Simulation summary

[GGA-PBE] LiMnAs (space group P4/nmm, No. 129): volume = 15.0 Å³/atom
[GFN1-xTB (tight binding)] GeSi7 (space group Cm): volume = 22.3 Å³/atom